Simulation summary

[B3LYP-D4/C-PCM with no outer waters] [SnF2(OH)4]²⁻(aq), oct., spin mult. 1: highest ν_harm = 3805 cm⁻¹